Computed values

Crystal & Space group & Method & Result \\
\hline
La2IrAl3 & R-3m & r2SCAN & unscreened plasma energy of free electrons 3.45 eV; least unscreened plasma energy over polarisations 3.38 eV; lowest plasmon 13.65 eV; plasmonic quality −ε1/ε2 at 633 nm 0.27; sunlight absorbed by an opaque piece 37 %; daylight through a 10 nm film 22 % \\
Sn$_{2}$Ni$_{7}$GeAs$_{2}$ & I4/mmm & r2SCAN & unscreened plasma energy of free electrons 4.10 eV; least unscreened plasma energy over polarisations 1.49 eV; lowest plasmon 17.44 eV; plasmonic quality −ε1/ε2 at 633 nm 0.40; sunlight absorbed by an opaque piece 34 %; daylight through a 10 nm film 21 % \\
Cu$_{5}$RhY$_{6}$ & Cmmm & r2SCAN & unscreened plasma energy of free electrons 4.32 eV; least unscreened plasma energy over polarisations 4.23 eV; lowest plasmon 12.05 eV; plasmonic quality −ε1/ε2 at 633 nm 0.49; sunlight absorbed by an opaque piece 39 %; daylight through a 10 nm film 49 % \\
BaAu3In2 & Cmcm & r2SCAN & unscreened plasma energy of free electrons 4.00 eV; least unscreened plasma energy over polarisations 3.28 eV; lowest plasmon 8.86 eV; plasmonic quality −ε1/ε2 at 633 nm 0.53; sunlight absorbed by an opaque piece 36 %; daylight through a 10 nm film 29 % \\
Zn$_{17}$ScCa & R3m & r2SCAN & unscreened plasma energy of free electrons 4.10 eV; least unscreened plasma energy over polarisations 3.85 eV; lowest plasmon 12.20 eV; plasmonic quality −ε1/ε2 at 633 nm 0.01; sunlight absorbed by an opaque piece 32 %; daylight through a 10 nm film 13 % \\
Mg2Au5Ga & Pbam & r2SCAN & unscreened plasma energy of free electrons 7.14 eV; least unscreened plasma energy over polarisations 6.76 eV; plasmonic quality −ε1/ε2 at 633 nm 1.3; sunlight absorbed by an opaque piece 19 %; daylight through a 10 nm film 24 %; width of hyperbolic range 0.00 eV \\
Sn$_{5}$Ni$_{5}$NbTi$_{4}$ & R3m & r2SCAN & unscreened plasma energy of free electrons 1.65 eV; least unscreened plasma energy over polarisations 1.00 eV; lowest plasmon 15.66 eV; sunlight absorbed by an opaque piece 50 %; daylight through a 10 nm film 15 %; width of hyperbolic range 0.00 eV \\
CuNi$_{3}$Ge & Cmcm & r2SCAN & unscreened plasma energy of free electrons 5.04 eV; least unscreened plasma energy over polarisations 4.51 eV; lowest plasmon 17.42 eV; plasmonic quality −ε1/ε2 at 633 nm 0.34; sunlight absorbed by an opaque piece 37 %; daylight through a 10 nm film 29 % \\
ordered Hf$_{0.5}$Zr$_{4.5}$Al & P4/mmm & r2SCAN & unscreened plasma energy of free electrons 2.91 eV; least unscreened plasma energy over polarisations 2.51 eV; lowest plasmon 16.33 eV; plasmonic quality −ε1/ε2 at 633 nm 0.20; sunlight absorbed by an opaque piece 37 %; daylight through a 10 nm film 21 % \\
RhFe$_{2}$Ti$_{3}$ & P4/mmm & r2SCAN & unscreened plasma energy of free electrons 4.32 eV; lowest plasmon 14.18 eV; sunlight absorbed by an opaque piece 43 %; daylight through a 10 nm film 23 %; width of hyperbolic range 0.00 eV; mean interband ε2 from 800 to 2500 nm 35 \\
PdRh$_{4}$La$_{2}$Sb$_{3}$ & P$\bar{4}$m2 & r2SCAN & unscreened plasma energy of free electrons 2.84 eV; least unscreened plasma energy over polarisations 1.93 eV; lowest plasmon 13.90 eV; sunlight absorbed by an opaque piece 47 %; daylight through a 10 nm film 30 %; width of hyperbolic range 0.00 eV \\
Zn$_{2}$Au$_{4}$CuY & R$\bar{3}$m & r2SCAN & unscreened plasma energy of free electrons 6.07 eV; least unscreened plasma energy over polarisations 4.25 eV; lowest plasmon 11.51 eV; plasmonic quality −ε1/ε2 at 633 nm 1.3; sunlight absorbed by an opaque piece 28 %; daylight through a 10 nm film 31 % \\
Y3Mg3RhCuAl & P-6 & r2SCAN & unscreened plasma energy of free electrons 3.23 eV; least unscreened plasma energy over polarisations 2.54 eV; lowest plasmon 12.59 eV; plasmonic quality −ε1/ε2 at 633 nm 0.45; sunlight absorbed by an opaque piece 36 %; daylight through a 10 nm film 27 % \\
LaYSc2Se4 & P2/m & r2SCAN & unscreened plasma energy of free electrons 5.19 eV; least unscreened plasma energy over polarisations 5.02 eV; lowest plasmon 16.58 eV; plasmonic quality −ε1/ε2 at 633 nm 1.1; sunlight absorbed by an opaque piece 39 %; daylight through a 10 nm film 75 % \\
RhPtS$_{4}$ & C2/m & r2SCAN+rVV10 & unscreened plasma energy of free electrons 3.58 eV; least unscreened plasma energy over polarisations 2.77 eV; lowest plasmon 22.35 eV; sunlight absorbed by an opaque piece 54 %; daylight through a 10 nm film 28 %; width of hyperbolic range 0.00 eV \\
BiSc$_{7}$ & Fm$\bar{3}$m & r2SCAN & unscreened plasma energy of free electrons 2.36 eV; lowest plasmon 13.50 eV; plasmonic quality −ε1/ε2 at 633 nm 0.24; sunlight absorbed by an opaque piece 43 %; daylight through a 10 nm film 30 %; mean interband ε2 from 800 to 2500 nm 37 \\
SnGa$_{3}$Rh$_{4}$Ca$_{2}$ & P$\bar{4}$m2 & r2SCAN & unscreened plasma energy of free electrons 3.96 eV; least unscreened plasma energy over polarisations 3.10 eV; lowest plasmon 12.79 eV; plasmonic quality −ε1/ε2 at 633 nm 0.36; sunlight absorbed by an opaque piece 36 %; daylight through a 10 nm film 28 % \\
ZnFe$_{2}$Sc$_{3}$ & P4/mmm & r2SCAN & unscreened plasma energy of free electrons 4.20 eV; least unscreened plasma energy over polarisations 3.47 eV; lowest plasmon 13.25 eV; plasmonic quality −ε1/ε2 at 633 nm 0.11; sunlight absorbed by an opaque piece 45 %; daylight through a 10 nm film 35 % \\
In$_{3}$Au$_{4}$MgBa$_{2}$ & P$\bar{4}$m2 & r2SCAN & unscreened plasma energy of free electrons 4.13 eV; least unscreened plasma energy over polarisations 3.99 eV; lowest plasmon 8.63 eV; plasmonic quality −ε1/ε2 at 633 nm 0.49; sunlight absorbed by an opaque piece 35 %; daylight through a 10 nm film 27 % \\
AlPtRuSc & Pmmm & r2SCAN & unscreened plasma energy of free electrons 3.24 eV; least unscreened plasma energy over polarisations 2.84 eV; lowest plasmon 15.82 eV; plasmonic quality −ε1/ε2 at 633 nm 0.02; sunlight absorbed by an opaque piece 45 %; daylight through a 10 nm film 23 % \\
Sn$_{3}$AuPd$_{4}$La$_{2}$ & P$\bar{4}$m2 & r2SCAN & unscreened plasma energy of free electrons 4.19 eV; least unscreened plasma energy over polarisations 3.15 eV; lowest plasmon 11.40 eV; plasmonic quality −ε1/ε2 at 633 nm 0.27; sunlight absorbed by an opaque piece 41 %; daylight through a 10 nm film 37 % \\
NaCl-type ScS & - & r2SCAN & unscreened plasma energy of free electrons 6.70 eV; lowest plasmon 2.85 eV; width of clear window above plasmon 0.77 eV; plasmonic quality −ε1/ε2 at 633 nm 2.7; sunlight absorbed by an opaque piece 25 %; daylight through a 10 nm film 77 % \\
V$_{4}$P$_{2}$N & Pbam & r2SCAN & unscreened plasma energy of free electrons 2.68 eV; least unscreened plasma energy over polarisations 2.58 eV; lowest plasmon 21.47 eV; plasmonic quality −ε1/ε2 at 633 nm 0.04; sunlight absorbed by an opaque piece 40 %; daylight through a 10 nm film 20 % \\
Pt8In2Sb & P4/mmm & r2SCAN & unscreened plasma energy of free electrons 3.28 eV; least unscreened plasma energy over polarisations 3.19 eV; lowest plasmon 22.40 eV; plasmonic quality −ε1/ε2 at 633 nm 0.32; sunlight absorbed by an opaque piece 35 %; daylight through a 10 nm film 15 % \\
Sn$_{4}$AlMg$_{5}$ & P4/mmm & r2SCAN & unscreened plasma energy of free electrons 8.85 eV; least unscreened plasma energy over polarisations 6.25 eV; lowest plasmon 12.94 eV; plasmonic quality −ε1/ε2 at 633 nm 0.40; sunlight absorbed by an opaque piece 18 %; daylight through a 10 nm film 13 % \\
Zr4Ir3Pd & Pm & r2SCAN & unscreened plasma energy of free electrons 3.23 eV; least unscreened plasma energy over polarisations 2.91 eV; lowest plasmon 13.68 eV; sunlight absorbed by an opaque piece 45 %; daylight through a 10 nm film 22 %; width of hyperbolic range 0.00 eV \\
SnGaRh$_{2}$Ca & P4/nmm & r2SCAN & unscreened plasma energy of free electrons 3.83 eV; least unscreened plasma energy over polarisations 3.24 eV; lowest plasmon 13.19 eV; plasmonic quality −ε1/ε2 at 633 nm 0.29; sunlight absorbed by an opaque piece 39 %; daylight through a 10 nm film 30 % \\
Al$_{2}$Ru$_{3}$Sc & Cmmm & r2SCAN & unscreened plasma energy of free electrons 5.26 eV; least unscreened plasma energy over polarisations 4.51 eV; plasmonic quality −ε1/ε2 at 633 nm 0.04; sunlight absorbed by an opaque piece 42 %; daylight through a 10 nm film 40 %; mean interband ε2 from 800 to 2500 nm 29 \\
ZnLaCaGe & F$\bar{4}$3m & r2SCAN & unscreened plasma energy of free electrons 4.31 eV; lowest plasmon 8.54 eV; sunlight absorbed by an opaque piece 44 %; daylight through a 10 nm film 21 %; mean interband ε2 from 800 to 2500 nm 19 \\
ZnCu$_{6}$Pt$_{5}$ & Immm & r2SCAN & unscreened plasma energy of free electrons 5.24 eV; least unscreened plasma energy over polarisations 4.69 eV; plasmonic quality −ε1/ε2 at 633 nm 0.34; sunlight absorbed by an opaque piece 33 %; daylight through a 10 nm film 21 %; width of hyperbolic range 0.00 eV \\
NbTa$_{4}$Ge$_{3}$ & I4/mcm & r2SCAN & unscreened plasma energy of free electrons 2.59 eV; least unscreened plasma energy over polarisations 2.34 eV; lowest plasmon 20.84 eV; sunlight absorbed by an opaque piece 44 %; daylight through a 10 nm film 20 %; width of hyperbolic range 0.00 eV \\
PtPdIrRu & P4mm & r2SCAN & unscreened plasma energy of free electrons 6.76 eV; least unscreened plasma energy over polarisations 5.30 eV; plasmonic quality −ε1/ε2 at 633 nm 1.1; sunlight absorbed by an opaque piece 20 %; daylight through a 10 nm film 11 %; width of hyperbolic range 0.00 eV \\